Simulation summary

S_{i} diffusion in cubic MgO (space group No. 225) (path: the lowest for long-range travel, charge 0) was studied in HSE06 (remark: a rival form or path lies close; not checked against measurements), where its activation volume for migration (positive when the barrier increases with pressure) equals -0.2 Å^3, its strain derivative of the migration barrier for biaxial strain in the (001) plane (tensile positive), minimum over orientations equals -153 meV/%, its rate of change of the diffusion barrier with equibiaxial tensile strain in the (001) plane, highest value over orientations equals 81 meV/%, its minimum strain derivative of the migration barrier over orientations, uniaxial stress along [110] (tensile strain positive) equals -157 meV/% and its maximum strain derivative of the migration barrier over orientations, uniaxial stress along [110] (tensile strain positive) equals 39 meV/%.